DFT results

[r2SCAN+D3(BJ)] C9H7P3 (#2), +1% biaxial strain parallel to (001) (remark: doubtful): electron band mass = 1.71 m₀
[DFT (PBEsol)] thortveitite-type Mg2As2O7 (C2/m), +1% uniaxial strain along [010]: electron band mass = 0.40 m₀
[MS-B86bl] Ir4As4TeS3 (R3): electron band mass = 0.61 m₀
[DFT-LDA] InAlS3 (#194): electron band mass = 0.14 m₀
[PBEsol+D3] SrGeF (#166), +4.5% [1-100]/[11-20] shear strain: electron band mass = 0.08 m₀
[DFT (PBEsol)] W3MoO12 (#107), +1% biaxial strain parallel to (110) (remark: doubtful): electron band mass = 0.23 m₀
[DFT (PBEsol)] MgCd2Zn4Te7 (#160), +1.5% biaxial strain parallel to (0001): electron band mass = 0.08 m₀
[mBJ] Ag4InGaB2S8 (#5): electron band mass = 0.29 m₀
[hybrid DFT (HSE06)] 6H-SiC (P63mc), +2.25% shear strain between [1-100] and [11-20]: electron band mass = 0.49 m₀ [experiment: unstrained SiC (6H, P63mc): electron mass = 0.69 m_e]
[r2SCAN+D3(BJ)] CH3F (#14): electron band mass = 1.02 m₀
[r2SCAN+rVV10] Yb2O2S (#164), under an applied pressure of 6 GPa: electron band mass = 0.64 m₀
[rVV10] C17H13F3O5S (#2) (remark: doubtful): electron band mass = 5.80 m₀
[TASK] SrCaSe4 (#125): electron band mass = 0.49 m₀
[rev-vdW-DF2] LuInO3 (Cmc21): electron band mass = 0.28 m₀
[SCAN+rVV10] NaBaAgGeS4 (#82), at the lattice parameters of NaBaAgSnS4: electron band mass = 0.31 m₀
[EV93] Y2Si2O7 (P21/m): electron band mass = 0.55 m₀
[DFT (r2SCAN)] MgK2SnS4 (#111): electron band mass = 0.36 m₀
[HSE06+D3(BJ)] C20H10N4O2 (P-1), at 3 GPa: electron band mass = 1.37 m₀
[mTASK] W2MoS4Te2 (#8) (remark: doubtful): electron band mass = 0.71 m₀
[SOGGA] Sr2SiGeH12 (#166): electron band mass = 0.29 m₀
[GLLB-SC] Kr (#225), under an applied pressure of 2 GPa: electron band mass = 0.44 m₀ [experiment: Kr (solid, Fm-3m) at ambient pressure: electron mass = 0.5 m_e (from Wannier series of methyl iodide impurity, impurity absorption spectra)]
[PBEsol+D3(BJ)] CdBi2S4 (#166), uniaxially strained by -0.75% along [1-100]: electron band mass = 0.17 m₀
[DFT (r2SCAN)] Zn3STe2 (Imm2): electron band mass = 0.14 m₀
[v2-sregTM] Zn2Pb2SSe2Te (#38): electron band mass = 0.34 m₀